DFT results

| Compound | Space group | Method | Remark | top zone-centre optical mode [cm⁻¹] |
|---|---|---|---|---|
| FeCo2Al4 | I4/mmm | r2SCAN | doubtful; without LO-TO splitting | 416 |